Calculated properties

ordered Sn0.5Ge2.5N4 (F-43m) (-0.8% biaxial strain parallel to (001)) was studied in r2SCAN meta-GGA, where its density equals 6.781 g/cm³, its mean distance to the nearest neighbour equals 1.953 Å, its shortest distance from Sn to its first shell of neighbours equals 2.012 Å, its longest distance from Sn to its first shell of neighbours equals 2.012 Å and its strain normal to the (001) plane equals 0.800 %.
Within r2SCAN meta-GGA, Ir10NiPt (I4/mmm) is found to have a density of 21.45 g/cm³, a mean distance to the nearest neighbour of 2.695 Å, a lattice constant a of 3.837 Å, a lattice constant c of 22.88 Å, a mean distance from Pt to its 12 nearest neighbours of 2.705 Å and a mean distance from Ni to its 12 nearest neighbours of 2.705 Å.
Ti3Ga (Pm-3m) was studied in r2SCAN meta-GGA, where its density equals 5.507 g/cm³, its mean distance to the nearest neighbour equals 2.833 Å, its lattice constant a equals 4.007 Å and its mean distance from the Ga site to its 12 nearest neighbours equals 2.833 Å.
Zr2ScFe3Pt6 (C2/m) was studied in r2SCAN meta-GGA, where its density equals 13.94 g/cm³, its mean distance to the nearest neighbour equals 2.790 Å, its lattice constant a equals 9.662 Å, its lattice constant b equals 5.630 Å, its lattice constant c equals 6.858 Å and its β of the conventional cell equals 90.74 °.
Within r2SCAN meta-GGA, V2Nb2CN3 (Amm2) is found to have a density of 7.182 g/cm³, a mean distance to the nearest neighbour of 2.140 Å, a lattice constant a of 2.762 Å, a lattice constant b of 5.765 Å, a lattice constant c of 9.922 Å and a mean distance from the V site to its 6 nearest neighbours of 2.131 Å.
Within r2SCAN meta-GGA, Cu5Ga (Cmmm) is found to have a density of 8.996 g/cm³, a mean distance to the nearest neighbour of 2.540 Å, a lattice constant a of 3.624 Å, a lattice constant b of 10.80 Å, a lattice constant c of 3.655 Å and a mean distance from the Ga site to its 12 nearest neighbours of 2.572 Å.
Within r2SCAN meta-GGA, MgCu4S3Te2 (R3m) is found to have a density of 4.945 g/cm³, a mean distance to the nearest neighbour of 2.358 Å, a lattice constant a of 3.812 Å, a lattice constant c of 50.43 Å and a mean distance from the Cu site to its 4 nearest neighbours of 2.344 Å.
Sc3TaO (Pm-3m) was studied in r2SCAN meta-GGA, where its density equals 6.383 g/cm³, its mean distance to the nearest neighbour equals 2.393 Å, its lattice constant a equals 4.420 Å and its mean distance from the Ta site to its 12 nearest neighbours equals 3.125 Å.
BiInS2 (R3m) was studied in DFT (PBEsol), where its density equals 6.249 g/cm³, its mean distance to the nearest neighbour equals 2.845 Å, its lattice constant a equals 3.994 Å and its mean distance from the Bi site to its 6 nearest neighbours equals 2.831 Å.
Nb4NiRu (P2/m) was studied in r2SCAN meta-GGA, where its density equals 9.055 g/cm³, its mean distance to the nearest neighbour equals 2.713 Å, its mean distance from Ru to its 8 nearest neighbours equals 2.731 Å and its mean distance from Ni to its 8 nearest neighbours equals 2.731 Å.
Mg4AgPt3Sb4 (P-43m) was studied in r2SCAN meta-GGA, where its density equals 8.332 g/cm³, its mean distance to the nearest neighbour equals 2.729 Å, its lattice constant a equals 6.338 Å, its mean distance from Pt to its 8 nearest neighbours equals 2.725 Å and its mean distance from Ag to its 8 nearest neighbours equals 2.804 Å.
Sr2Cu3Al (Cm) was studied in DFT (PBEsol), where its density equals 5.197 g/cm³, its mean distance to the nearest neighbour equals 2.735 Å, its lattice constant a equals 10.28 Å, its lattice constant b equals 4.478 Å, its lattice constant c equals 7.384 Å and its β of the conventional cell equals 132.4 °.
In2Ga4Sb5P (Cm) was studied in r2SCAN meta-GGA, where its density equals 5.442 g/cm³, its mean distance to the nearest neighbour equals 2.593 Å, its lattice constant a equals 22.56 Å, its lattice constant b equals 4.333 Å, its lattice constant c equals 7.169 Å and its β of the conventional cell equals 90.07 °.
Within r2SCAN meta-GGA, SrZnPdGe2 (I-4m2) is found to have a density of 6.799 g/cm³, a mean distance to the nearest neighbour of 2.708 Å, a lattice constant a of 4.313 Å, a lattice constant c of 10.63 Å and a mean distance from the Zn site to its 4 nearest neighbours of 2.558 Å.
ordered GeAl0.5Ga1.5O4 (P1) was studied in r2SCAN meta-GGA, where its density equals 4.174 g/cm³, its mean distance to the nearest neighbour equals 1.806 Å, its lattice constant a equals 5.050 Å, its lattice constant b equals 5.480 Å, its lattice constant c equals 8.237 Å and its mean distance from Ga to its 4 nearest neighbours equals 1.844 Å.
In experiments on MgTe (F-43m), a = 6.42 Å (zincblende). In experiments on MgTe (wurtzite, P63mc), the density is 3.85 g/cm³. Within r2SCAN meta-GGA, B3 MgTe is found to have a density of 3.733 g/cm³, a mean distance to the nearest neighbour of 2.800 Å, a lattice constant a of 6.466 Å and a mean distance from the Mg site to its 4 nearest neighbours of 2.800 Å.